Crystal, Symmetry, Case, Functional, d(B–As) of the most stretched bond at tensile strain ε = 0% [Å], d(B–As) of the most stretched bond at tensile strain ε = 1% [Å], d(B–As) of the most stretched bond at tensile strain ε = 2.5% [Å], d(B–As) of the most stretched bond at tensile strain ε = 5% [Å], d(B–As) of the most stretched bond at tensile strain ε = 7.5% [Å], d(B–As) of the most stretched bond at tensile strain ε = 10% [Å]
BAs, F-43m, "tensile loading in the [110] direction, uniaxial stress state", r²SCAN, 2.072, 2.082, 2.098, 2.125, 2.154, 2.183